Q: What does PBEsol-1/2 on S 3p, Se 4p and Te 5p give for rhombohedral Mg4 S1 Se2 Te1 (space group R-3m, #166) (shells: S 3p Se 4p Te 5p)?
A: The band gap in PBEsol-1/2 on S 3p, Se 4p and Te 5p is 2.03 eV.